HSE06 (relaxed in HSE06) gives amorphous indium gallium zinc oxide (In:Ga:Zn = 2:1:2 in atomic ratio) with interstitial oxygen (where the defect of charge 0 is a peroxide species, first O coordinated to Ga at 1.88 Å and In at 2.24 Å, second to In at 2.19 and 2.24 Å, EF at the bottom of the conduction band, with respect to 1/2 O2) (remark: a learned potential made the glass; not checked against measurements, and a related check on crystals missed; one site in one model; includes a lasting rearrangement of the glass) a formation energy at charge -2 of -0.73 eV.
HSE06 predicts that interstitial Si near the interface of SiO2 on Si(001) (model 3) (0.2 Å into the amorphous SiO2 from interface 1, bonded to 2 O + 2 Si at charge +2, bonded to 1 O + 2 Si at charge 0, Fermi level at the VBM of Si, against Si) (remark: one site in one model; the defect moves or rebonds away from this site; its depth differs with its charge; not checked against measurements) has a formation energy of the defect with charge q = +1 of 2.20 eV.
rev-vdW-DF2 gives AlHI on the θ-CuAl2(101) surface terminated by Al and Cu (remark: this method missed its lab check) a formation energy relative to Al(s) and HI(g) of -1.57 eV.
HSE06 predicts that missing O atom near the interface of amorphous HfO2 with amorphous In2O3 (d = 3.2 Å from interface 1 into a-HfO2, local coordination 3 × Hf, EF = EV (a-In2O3), μ ref. O2 molecule) (remark: one site in one model; the defect moves or rebonds away from this site; a nearby site is lower; a lower state of another sort isn't counted; a lower structure may be missing; not checked against measurements) has a formation energy of the defect with charge q = +2 of -2.43 eV.
HISS predicts that interstitial carbon near the interfaces of SiO2 with the two polar faces of 4H-SiC (model 3) (0.6 Å into the amorphous SiO2 from interface 2, the C face, (000-1), of 4H-SiC against SiO2, bonded to 1 C + 1 O at charge +2, bonded to 1 C + 1 H + 1 O + 1 Si at charge -2, Fermi level at the VBM of 4H-SiC, against graphite) (remark: one site in one model; includes a wider rearrangement of the stack; a charge may be bound only by the small cell; not checked against measurements) has a formation energy of the defect with charge q = -1 of 6.09 eV.
optB88-vdW//rev-vdW-DF2 predicts that Al(CH3CH(CH2)CH3) adsorbed on Al-terminated NiAl(100) (remark: the same calculation in rev-vdW-DF2 missed its lab check) has an E_f [reference phases: Al(s), CH4(g), H2(g)] of 1.06 eV.
rev-vdW-DF2 gives Hf(N(CH3)2)(NH3)Cp adsorbed on Hf/N-terminated HfN(100) (remark: this method missed its lab check) an energy of formation from Hf(s), CH4(g), NH3(g) and H2(g) of 4.48 eV.
r2SCAN predicts that interstitial N near the interface of amorphous HfO2 on amorphous InGaZn4O7 (0.6 Å into the amorphous HfO2 from interface 2, bonded to 3 O at charge +5, bonded to 1 Hf + 1 In + 1 O + 1 Zn at charge -1, Fermi level at the VBM of amorphous InGaZn4O7, against N2 molecules) (remark: one site in one model; includes a wider rearrangement of the stack; not converged with the cell's size; its depth differs with its charge; not checked against measurements) has a formation energy of the defect with charge q = +5 of -1.38 eV, a formation energy of the defect with charge q = +4 of -0.99 eV and a formation energy of the defect with charge q = +3 of -0.46 eV.
r²SCAN+rVV10//rev-vdW-DF2 predicts that HCO adsorbed on Ir(211) precovered with 1.6 acac per nm² (1.82 nm² cell, acac: acetylacetonate) (remark: the same calculation in rev-vdW-DF2 missed its lab check on clean surfaces; the layer has a lower arrangement that the search missed; the search may have missed a lower arrangement of the layer) has a formation energy referenced to gas-phase CH4, H2O and H2 of 0.75 eV.
r2SCAN gives an O vacancy near the interface of amorphous SiO2 on β-Ga2O3(-201) (1.0 Å into the β-Ga2O3 from interface 1, at a site bonded to 3 Ga, Fermi level at the VBM of β-Ga2O3, against O2 molecules) (remark: one site in one model; not checked against measurements) a formation energy of the defect with charge q = +2 of 1.33 eV, a formation energy of the defect with charge q = +1 of 3.01 eV and a formation energy of the defect with charge q = 0 of 4.42 eV.
optB88-vdW//rev-vdW-DF2 predicts that CHOH(ad) on a Ru(10-15) slab preloaded with 1.8 acac ligands per nm² (1.69 nm² cell, acac: acetylacetonate) (remark: the same calculation in rev-vdW-DF2 missed its lab check on clean surfaces) has a formation energy referenced to gas-phase CH4, H2O and H2 of 0.84 eV.
r²SCAN+rVV10//rev-vdW-DF2 gives Rh(acac)(CO) on Rh(100) (acac: acetylacetonate) (remark: the same calculation in rev-vdW-DF2 missed its lab check) an energy of formation from Rh(s), CH4(g), H2O(g) and H2(g) of 5.30 eV.
HSE06+D3(BJ) predicts that a near-interfacial H_i defect in the a-SiO2/single-layer MoS2 heterostructure (0.4 Å into the monolayer MoS2 from interface 1, bonded to 1 O at charge +1, bonded to 1 S at charge -1, Fermi level at the VBM of monolayer MoS2, against H2 molecules) (remark: one site in one model; its depth differs with its charge; not checked against measurements) has a formation energy of the defect with charge q = +1 of -0.06 eV.
optB88-vdW//rev-vdW-DF2 predicts that atomic H adsorbed on Si-terminated CoSi2(111) precovered with 2.7 Me-amd per nm² (1.49 nm² cell, Me-amd: N,N'-dimethylacetamidinate) (remark: the same calculation in rev-vdW-DF2 missed its lab check on clean surfaces; the layer rearranges into a lower form than its reference) has a H2(g)-referenced formation energy of -0.26 eV.
r2SCAN predicts that N_i point defect near the SiO2-on-Si3N4 interface (1.1 Å into the amorphous SiO2 from interface 2, bonded to 1 N + 1 Si at charge +1, bonded to 3 Si at charge -3, Fermi level at the VBM of amorphous Si3N4, against N2 molecules) (remark: one site in one model; includes a wider rearrangement of the stack; the defect moves or rebonds away from this site; not converged with the cell's size; an unsure charge correction; not checked against measurements) has a formation energy of the defect with charge q = -3 of 7.34 eV.
HSE06 predicts that a Si vacancy near the interface of pseudomorphic Si0.5Ge0.5 on Si(001) (7.5 Å into the Si from interface 1, at a site bonded to 4 Si, Fermi level at the VBM of Si0.5Ge0.5, against Si) (remark: one site in one model; not checked against measurements) has a formation energy of the defect with charge q = +2 of 4.96 eV, a formation energy of the defect with charge q = +1 of 4.54 eV, a formation energy of the defect with charge q = 0 of 4.19 eV, a formation energy of the defect with charge q = -1 of 4.41 eV and a formation energy of the defect with charge q = -2 of 4.78 eV.